Calculated properties

When an O atom (neighbours Ga at 1.79 Å (which has 4 O), Zn at 2.03 Å (4 O), In at 2.06 Å (5 O); 2.32 Å from the defect) at an O vacancy (charge +2; the missing O was bonded to 2 In, 1 Ga and 1 Zn; nearest metals Ga at 2.1 Å, In at 2.4 Å, In at 2.5 Å, Zn at 2.7 Å and In at 3.0 Å) in amorphous mixed oxide of indium, gallium and zinc in the atomic proportions 4:2:3 (convolved with a 1 eV broadening function, energies calibrated on the observed peak of ZnO) is calculated with LAK with a full core hole on r2SCAN geometries (remark: not checked against measurements; a learned potential made the glass), the O K-edge XAS peak cross-section (1st of 3 peaks) is 1.14 Mb, the peak absorption cross section at the oxygen K edge (2nd peak out of 3) is 0.52 Mb and the photoabsorption cross-section σ at the 3rd of 3 O K-edge peaks is 0.43 Mb.
When a C atom (bonded to 3 H and C; one of 4 alike) of gaseous tetraethoxygermane (Ge(OEt)4) (free molecule) is calculated with PBEsol ΔSCF on r2SCAN+rVV10 geometries, the C 1s core ionization energy (vacuum-level reference, calibrated using one measured peak) is 290.44 eV and the C 1s core-level shift with respect to C bound to 4 H atoms in gaseous CH₄ is -0.40 eV.
We ran r2SCAN+rVV10 on H₂S on substrate-free graphene (molecular adsorption, coverage 0.77 nm⁻²) and found that its adsorbate charge state from Bader charge analysis (net charge, electron gain negative) is 0.00 e and its ΔΦ is -0.08 eV.
When Si–O scission (cluster: Si(CH₃)₂(OH)-OSi(OH)₃, model for: low-k OSG, etchant: aq. HF₂⁻) (3 additional explicit water molecules, 1 M etchant, direct pathway without adduct formation) is calculated with ωB97M-V/C-PCM//B3LYP-D4 (remark: this method missed its lab check; a lower path may exist), the ΔG‡ at 25 °C (maximum rise in G from the reactants or any prior minimum) is 85.4 kJ/mol and the common logarithm of the transition-state theory (TST) rate per bond per second in 1 molar etchant at 25 °C is -2.2.
When a C atom (bonded to H, 2 C and Hf; one of 10 alike) of intact adsorbed HfCp2Cl2 on bare Mo(110) surface (surface concentration Γ = 0.89 nm⁻²) is calculated with RPBE ΔSCF on r2SCAN+rVV10 geometries (remark: not checked against measurements; at best metastable, as a reacted form is lower; a charge-transfer final state, so the main line may lie higher), the core-level C 1s binding-energy shift (relative to C bonded to H, 2 C and Hf in gaseous HfCp2Cl2, after adding the adsorbate-free surface's work function) is -0.91 eV.
When gaseous ZnEt2 (name: diethylzinc (DEZ)) is calculated with binary-encounter-Bethe (BEB) theory on Hartree-Fock orbitals with an ωB97M-V threshold (remark: not checked against measurements), the total electron-impact ionization cross section Q_ion(70 eV) is 14.3 Å², the total electron-impact ionization cross section Q_ion(100 eV) is 14.0 Å², the total electron-impact ionization cross section Q_ion(200 eV) is 11.3 Å², the total electron-impact ionization cross section Q_ion(500 eV) is 6.91 Å² and the total electron-impact ionization cross section Q_ion(1000 eV) is 4.30 Å².
When gaseous RhH2F (name: fluorodihydridorhodium) is calculated with B2GP-PLYP-D3(BJ)//ωB97X-D3(BJ) (remark: not checked against measurements; a species has a lower, rearranged form), the vertical ionisation energy (VIE) is 10.05 eV, the vertical first electron affinity is 1.07 eV and the EA_ad is 2.27 eV.
We ran optB88-vdW//r2SCAN+rVV10 on the reaction Ru(dmbd)(CO)3 → RuC9H10O3(NH2)* (in which the surface's Si-N bond parts, with what it took from the surface in brackets; Ru(dmbd)(CO)3 = tricarbonyl(2,3-dimethylbutadiene)ruthenium) on a-Si₃N₄ with 4.3 NH₂/nm² and 4.3 NH/nm² (supercell area of 1.16 nm²) (remark: r2SCAN+rVV10 missed its lab check on barriers; its edge-sharing tetrahedra may be unusually reactive; one patch of a glass that a learned potential made; the slab has a lower form) and found that its reaction barrier from the adsorbed state is 1.77 eV and its apparent activation energy relative to the separated reactants is 0.85 eV.
We ran r2SCAN+rVV10//rev-vdW-DF2 on cleavage of hydrogen from surface-bound CH₃C, with CH₂C and H both staying adsorbed, on Al₃Ti(110) terminated by aluminum (remark: the same calculation in rev-vdW-DF2 missed its lab check) and found that its activation energy (Ea) relative to the adsorbed reactant state is 0.67 eV.
We ran BEEF-vdW on rescaled rev-vdW-DF2 geometries on B_Co in CoSi(100) (Co/Si-terminated, site depth 0.9 Å) (B displaced from the lattice site after relaxation) (remark: the same calculation in rev-vdW-DF2 missed its lab check on pure metals; the clean slab may be magnetic) and found that its substitution energy of B for Co (B referenced to gas-phase BH₃ minus 3/2 H₂, Co to ferromagnetic bulk Co) is 1.55 eV.
We ran rev-vdW-DF2 on the Pt-Al compound Pt₂Al (Pnma) and found that its maximum phonon frequency without LO-TO splitting is 336 cm-1, its zero-point energy is 0.030 eV per atom and its phonon entropy at 298 K per mole of formula units is 108.8 J/(mol K).
When an O atom (bonded to 1 In and 3 Zn at 1.90 to 2.18 Å) in amorphous mixed oxide of indium, gallium and zinc in the atomic proportions 1:3:6 (defect-free quenched configuration #3) is calculated with HSE06 on r2SCAN geometries (remark: such values missed their lab check; a learned potential made the glass), the nuclear quadrupole coupling constant C_Q of ¹⁷O is 3.12 MHz.
We ran HSE06 hybrid DFT on Yᵢ in diamond cubic silicon (total magnetic moment 1 μB for q = +2 and 2 μB for q = +1) (remark: the spin is unsure; such values missed their lab check) and found that its Franck–Condon relaxation energy in charge state +2 after a vertical transition from charge state +1 is 0.06 eV, its Huang–Rhys factor in charge state +2, starting from the geometry of charge state +1 is 2.4, its effective harmonic phonon energy of the q = +2 potential energy curve in the +2/+1 configuration coordinate diagram is 27 meV, its Franck–Condon relaxation energy in charge state +1 after a vertical transition from charge state +2 is 0.06 eV, its Huang–Rhys factor in charge state +1, starting from the geometry of charge state +2 is 2.3 and its effective harmonic phonon energy of the q = +1 potential energy curve in the +2/+1 configuration coordinate diagram is 26 meV.
We ran LC-ωPBE-D3(BJ)/SMD//B3LYP-D4 on the reaction SiH(SiH₃)₂-SiH₃ + HCl (Si-Si cleavage, aqueous, Si cluster model) (reactants plus 3 explicit H2O, preformed etchant complex conc. 1 M, direct non-adduct route) (remark: this method missed its lab check) and found that its G(reactant complex) − G(separated reactants) at 25 °C is 27.7 kJ/mol, its Gibbs energy of the transition state relative to the separated reactants (Si-Cl forms, Si-Si breaks and H transfer, 25 °C) is 146.7 kJ/mol and its Gibbs energy ΔG of the post-reactive complex relative to the reactants at infinite separation (25 °C) is -9.6 kJ/mol.
When an anatase TiO₂ supercell of 8 formula units with 2 Ti replaced by Sc and 2 Li added interstitially (lowest-energy arrangement identified, zero stress, space group P-1, ideal anatase cell setting with a ≤ b) is calculated with PBEsol on r2SCAN+rVV10 geometries (remark: not checked against measurements; functionals give different space groups), the average scandium Born charge along a is 4.86 e, the mean Born charge of scandium in the b direction is 3.98 e, the mean Born effective charge Z*cc of Sc is 3.99 e, the average titanium Born charge along a is 5.94 e, the mean Born charge of titanium in the b direction is 6.09 e and the mean Born effective charge Z*cc of Ti is 5.31 e.
We ran PBE0-D3(BJ)//ωB97X-D3(BJ) on gaseous ZnEt2(NHMe2) (name: (dimethylamine)diethylzinc) (remark: not checked against measurements; the ion is at best metastable; a dipole-bound anion wouldn't show in this basis) and found that its adiabatic electron affinity (anion is a weakly bound complex of fragments) is -0.59 eV.
We ran HISS on Ir_Hf in monoclinic hafnium oxide (P2₁/c) (total magnetic moment 1 μB for q = -4 and 0 μB for q = -5, metastable configuration at q = -4) (remark: it has rearranged away from the named sites; one charge is never the lowest (negative U); an unsure charge correction) and found that its configuration coordinate displacement ΔQ for the -4/-5 transition is 3.51 amu^½ Å and its ΔR_max between charge states -4 and -5 is 0.16 angstrom.
We ran r2SCAN-D4//ωB97X-D3(BJ) on gaseous Ti(C5Me5)⁺ (triplet, cation of: (pentamethylcyclopentadienyl)titanium) (remark: the singlet is spin-contaminated, so the true gap is probably about twice this) and found that its Eel(S = 0) − Eel(S = 1) is 0.40 eV.
We ran r2SCAN with HSE06 band edges + a polaron self-interaction correction on Nb_Zn in indium gallium zinc oxide (ZnInGaO₄) (R3m) (remark: an unsure finite-size correction) and found that its zero-phonon line (ZPL) for hole capture at q = +2 is 2.59 eV, its Franck–Condon shift for hole capture at charge +2 is 1.03 eV, its average phonon energy ⟨ħω⟩ for hole trapping at a defect of charge +2 is 72 meV, its lower-bound estimate of the Huang–Rhys parameter S for hole trapping in charge state +2 is 14.4, its classical energy barrier for hole capture by multiphonon emission at charge +2 is 0.59 eV and its luminescence band width at room temperature for capture of a hole by the defect with charge +2 is 0.68 eV.
We ran rev-vdW-DF2//r2SCAN+rVV10 on the reaction Ru(acac)2(CO)2 → Ru(acac)2(CO)* + CO* (Ru(acac)2(CO)2 = bis(acetylacetonato)dicarbonylruthenium) at a full inhibitor layer of (dimethylamino)trimethylsilane (bound by SiMe3(NMe2) → SiC5H14N* + ½ H2; 1.9 per nm²) on pristine Ru(0001) (supercell area of 1.57 nm²) (remark: not checked against measurements; the inhibitors move aside, over an unknown barrier) and found that its reaction energy before product desorption, relative to the separated reactants is -0.85 eV.
When S substituting for Si at the coincidence interface of Si-terminated CoSi2(111) with bcc Ta(110) (A = 1.22 nm² per solute, coincidence lattice of 5:8 surface meshes, azimuthal rotation 24.7°, Ta strained by 0.5% and -1.5%) is calculated with DFT (PBEsol) (remark: the same calculation in r2SCAN missed its lab check; an idealized interface, with no sites tried inside the Ta; the conductor would break within itself first), the effect of solute on work of separation, per solute atom, Rice-Wang (positive = cohesion-enhancing, negative = embrittling), Ta-side fracture surface carrying the solute is -1.70 eV.
We ran r2SCAN + a Boltzmann size-effect model on VRh3 (Pm-3m) ((111) top surface, current along [10-1], single crystal with fully diffuse surfaces) (remark: not checked against measurements; its bulk resistivity comes from a calculation that missed its lab check) and found that its resistivity of a 5 nm wide square wire at 295 K is 29.3 μΩ cm, its resistivity of a 10 nm wide square wire at 295 K is 19.7 μΩ cm and its resistivity of a 20 nm wide square wire at 295 K is 14.8 μΩ cm.
When divanadium carbide (V₂C) (Pbcn) (r2SCAN-relaxed structure, a < c < b) is calculated with HSE06 hybrid DFT, the product of bulk resistivity and electron mean free path for current along a, with constant mean free path is 20.2 ×10⁻¹⁶ Ω m², the resistivity–mean free path product for transport along b, constant-λ approximation is 31.9 ×10⁻¹⁶ Ω m², the ρ₀λ product along c (constant mean free path approximation) is 19.4 ×10⁻¹⁶ Ω m² and the constant-mean-free-path ρλ (harmonic mean over the three principal axes) is 22.6 ×10⁻¹⁶ Ω m².
When Al(Me-amd)(CH₃)* → Al(Me-amd)* + CH₃* on the Al/Co-terminated CoAl(110) surface (Me-amd: N,N'-dimethylacetamidinate) is calculated with rev-vdW-DF2 (remark: this method puts whole depositions too far uphill), the ΔE of reaction with adsorbates at infinite separation is -0.29 eV.
We ran HISS on Ti_Ga in wurtzite gallium nitride (P6₃mc) (total magnetic moment 0 μB for q = +1 and 1 μB for q = 0) (remark: such barriers missed their lab check, and real ones can be far lower) and found that its classical barrier to electron trapping by the defect in charge state +1, from configuration-coordinate curves is 0.03 eV, its electron capture barrier from Marcus theory (initial charge state +1) is 0.03 eV, its height of the crossing point above the initial-state minimum in the configuration coordinate diagram, hole capture at q = 0 is 1.56 eV and its hole capture barrier from Marcus theory (initial charge state 0) is 1.42 eV.
We ran r2SCAN meta-GGA on polar orthorhombic HfO₂ whose cation sites are 6.25% Al and 3.12% Ti, with 1.56% of the O sites vacant to compensate (0 GPa, one Hf₂₉Al₂TiO₆₃ quasirandom supercell, spatially uniform +P to −P switching, tetragonal pathway) (remark: not checked against measurements; the tetragonal structure is distorted) and found that its energy barrier to polarisation reversal, ΔEb is 66.5 meV per formula unit, its energy of the switched state relative to the initial state, with the dopant sites unchanged is 43.8 meV per formula unit and its Ps along c (ΔP/2) is 42.5 μC/cm².
When the reaction Al(CH3CH(CH2)CH3)Cl2* → AlCl2* + CH3CH(CH2)CH3* on Al/Ni-terminated NiAl(110) is calculated with RPBE//rev-vdW-DF2, the activation energy (Ea) relative to the adsorbed reactant state is 0.74 eV and the apparent activation energy relative to the gas-phase reactant is 0.31 eV.
We ran r2SCAN meta-GGA on wurtzite Al0.75Sc0.25N with B on 8.33% of the cation sites ((0001) film at +2% biaxial strain, one quasi-random Al32Sc12B4N48 cell, single domain) (remark: the same calculation in r2SCAN+rVV10 missed its lab check) and found that its clamped-film piezoelectric coefficient d33,f along the film normal is 13.65 pm/V.
We ran DFT (PBEsol) on the band of the bend of CH bonded to two C and Ru (mixed with the C-C stretch of CH bonded to two C and Ru; the 3rd highest in wavenumber of 5 such; 2 modes per cell) at the reacting site after the step O-H* + Ru(EtCp)(dmpd) → O-Ru(EtCp)* + Hdmpd (dmpd = 2,4-dimethylpentadienyl) on α-cristobalite SiO₂(101) with a single-silanol density of 4.9 nm⁻² (simulation cell of 1.6 nm²) (remark: not checked against measurements; the product may have lower forms; rough, from few k-points) and found that its in-plane IR intensity per cell (x + y) is 5.2 km/mol.
We ran RPBE//r2SCAN+rVV10 on the reaction NH2* → NH* + H* (decomposition of an adsorbed fragment; the group's H moves to a surface N atom that is three or more bonds from its site, and its N atom bonds to a surface Al atom that is two bonds from its site) at two bonded surface atoms (Al-NH2 and N-H) on otherwise unpassivated AlN(10-10) surface (surface supercell of 1.23 nm²) (remark: not checked against measurements; the initial surface has a lower form) and found that its energy of the products relative to the reactants is 0.45 eV.
We ran scalar-relativistic r2SCAN on a neutral Os atom interacting with a neutral Au atom in vacuum (lowest state identified, negative values mean the gold end is negative) and found that its dipole moment function μ(R) at R = 0.45 Å is 0.22 D, its dipole moment function μ(R) at R = 0.5 Å is -1.46 D, its dipole moment function μ(R) at R = 0.6 Å is -3.29 D, its dipole moment function μ(R) at R = 0.7 Å is -2.37 D, its dipole moment function μ(R) at R = 0.8 Å is -1.42 D and its dipole moment function μ(R) at R = 0.9 Å is -1.06 D.
When iodine loss from adsorbed SiHI (SiHI* → SiH* + I*) on the Mo/Si-terminated (110) slab of tetragonal MoSi₂ is calculated with harmonic transition-state theory on optB88-vdW//rev-vdW-DF2 (remark: the same calculation in rev-vdW-DF2 missed its lab check on barriers; the saddle is mainly another motion than the bond's breaking), the log10 k_fwd (s⁻¹) at 200 °C is 10.3, the log10 k_fwd (s⁻¹) at 300 °C is 10.7, the log10 k_fwd (s⁻¹) at 400 °C is 10.9 and the log10(k_rev/s⁻¹) at 300 °C, per site at unit coverages is 6.5.